monoclinic La3Ge3Cl2 (C2/m, #12) (r2SCAN-optimized geometry with lattice parameters b < c < a) was studied in PBEsol + Boltzmann transport with a constant mean free path (remark: the same calculation in r2SCAN missed its lab check; without dispersion, so weakly bound layers or chains may lie too far apart; the mean Hall coefficient's sign depends on the scattering that is assumed; so anisotropic that a polycrystal's value can lie far from the mean), where its direction-averaged initial slope dρ_H/dB of the ordinary Hall resistivity at 295 K (negative if electron-like) equals 7.40 ×10⁻¹⁰ m³/C.
FeB-type YNi (Pnma) (r2SCAN structure, axes b < c < a) was studied in PBEsol + Boltzmann transport with a constant relaxation time (remark: the same calculation in r2SCAN missed its lab check on Hall coefficients for a constant mean free path; a component's sign depends on the scattering that is assumed; so anisotropic that a polycrystal's value can lie far from the mean), where its low-field Hall coefficient R_0 for H ∥ a at T = 295 K equals 1.96 ×10⁻¹⁰ m³/C, its normal Hall coefficient at 295 K (low field along b, negative for n-type conduction) equals -1.21 ×10⁻¹⁰ m³/C, its weak-field ordinary Hall constant at 295 K for a c-axis field (positive if hole-like) equals 3.29 ×10⁻¹⁰ m³/C and its direction-averaged initial slope dρ_H/dB of the ordinary Hall resistivity at 295 K (negative if electron-like) equals 1.35 ×10⁻¹⁰ m³/C.
Within r²SCAN + SOC + Boltzmann transport with a constant mean free path, hexagonal Rh6Sn5B2 (P-62m, #189) (relaxed using the r2SCAN functional) (remark: the same calculation in r2SCAN missed its lab check) is found to have a low-field Hall coefficient R_0 for H ∥ a at T = 295 K of 4.38 ×10⁻¹⁰ m³/C, a weak-field ordinary Hall constant at 295 K for a c-axis field (positive if hole-like) of -0.262 ×10⁻¹⁰ m³/C and a direction-averaged initial slope dρ_H/dB of the ordinary Hall resistivity at 295 K (negative if electron-like) of 2.84 ×10⁻¹⁰ m³/C.
Within r²SCAN + Boltzmann transport with a constant mean free path, NbRhP (Pnma) (r2SCAN structure, axes b < a < c) (remark: this method missed its lab check; a component's sign depends on the scattering that is assumed) is found to have a low-field Hall coefficient R_0 for H ∥ a at T = 295 K of 0.202 ×10⁻¹⁰ m³/C, a normal Hall coefficient at 295 K (low field along b, negative for n-type conduction) of -5.60 ×10⁻¹⁰ m³/C, a weak-field ordinary Hall constant at 295 K for a c-axis field (positive if hole-like) of -2.58 ×10⁻¹⁰ m³/C and a direction-averaged initial slope dρ_H/dB of the ordinary Hall resistivity at 295 K (negative if electron-like) of -2.66 ×10⁻¹⁰ m³/C.